Calculated properties

Calculations on Ba₃Ti₂O₇ in Fmm2 with r2SCAN meta-GGA yield a distance to the next valence band of 0.01 eV.
Calculations on Sr(BH₄)₂ in Pbcn with r2SCAN meta-GGA yield a distance to the next valence band of 0.15 eV.
With r²SCAN+rVV10, we obtain for alpha-HgS a distance to the next valence band of 0.00 eV.
Calculations on PbHg2UO6 in R-3 with r2SCAN meta-GGA yield a distance to the next valence band of 0.52 eV.